Computed values

* gaseous GaF(NMe2)2: ωB97M-V//r2SCAN+rVV10 (remark: only r2SCAN+rVV10 has a lab check's verdict) dimerisation energy per dimer, negative if bound -2.24 eV
* gaseous Al(CH3)3: HSE06-D3(BJ)//r2SCAN+rVV10 (remark: only r2SCAN+rVV10 has a lab check's verdict) dimerisation energy per dimer, negative if bound -1.05 eV